According to r²SCAN-L, orthorhombic Cu3NiO4 in Fmmm has a density of states within about 0.4 eV of the Fermi energy of 0.385 states/eV per atom, a spin polarisation in the vicinity of the Fermi level of 2.05 % and a highest spin magnetic moment among all atomic sites of 0.540 μ_B.